DFT results

Formula	Method	Remark	ΔE_rxn (species adsorbed separately) [eV]
surface reaction Mo(CO)6* + O* ⟶ Mo(CO)5* + CO2* on the Mo(110) slab	RPBE//rev-vdW-DF2	this method puts whole depositions too far uphill	0.73